Crystal, Symmetry, Case, Theory, Remark, Minimum optical phonon frequency ω_min at the Γ point (imaginary modes negative) [cm⁻¹]
CuPt-ordered InP0.5As0.5, -, -, SevenNet-l3i5 (machine-learned potential), -, 52.42
Al2Ru, I4/mmm, at 10 GPa, LDA, -, 284.3
ZB InP, -, [111] axis strained uniaxially by -1%, Vashishta (force field), -, 322.9
In2ZnSiO6, I4/m, -, MACE-MPA-0 (machine-learned potential), -, -263.3
Co2AgCu, R3m, -, SevenNet-0 (machine-learned potential), -, 49.24
Ga2MgGeN4, Pmm2, (001) in-plane biaxial strain of -1%, PET-MAD-S 1.6 (machine-learned potential), -, 140.5
WMoSe4, P-6m2, -, rev-vdW-DF2, -, 19.55
SnHfSrPbO6, Pmmm, at 6 GPa, MACE-MPA-0 (machine-learned potential), -, -156.7
SbIn2Bi3, P-6m2, -, PET-OMAD-S (machine-learned potential), -, 39.35
TiPt3Al8, C222, -, EAM (force field), doubtful: it relaxed to a cell whose proportions differ from the given one's by over 8%, -69.55
AlB2-type YB2, P6/mmm, (0001) in-plane biaxial strain of +2.4%, r²SCAN, -, 338.6
Ta2HfSi6, C222, -, PET-OMat-S (machine-learned potential), -, 92.84
CuMo, P4/nmm, constrained to the TiCu lattice, GGA-PBEsol, -, -92.33
Cr3ZrB2, P6/mmm, -, PET-OMat-S (machine-learned potential), -, 155.6
Al3Cr, Pm-3m, constrained to the CrIr3 lattice, MACE-MPA-0 (machine-learned potential), -, 191.1
c-Na3PSe4, -, -, GGA-PBEsol, -, 61.32